Computed values

With r2SCAN+rVV10, we obtain for vanadium-site Sn in CoVO4 [No. 12] (substituted fraction x = 1/6) (remark: doubtful: it includes the strain energy of another functional's geometry) a substitutional energy of 5.67 eV.
With HSE06, we obtain for the (10-10) surface of Y3IrNi2Al3 [P-62m] (12.1 Å film) (remark: doubtful: it includes the strain energy of another functional's geometry) a specific surface energy of 1.50 J/m².